{"formula": "CuAsTeSe", "sg": "#160", "xc": "r2SCAN+rVV10", "energy above hull [meV/atom]": 138, "cohesive energy [eV/atom]": 3.08, "density [g/cm³]": 5.64, "formation energy with spin-orbit coupling [eV/atom]": 0.022}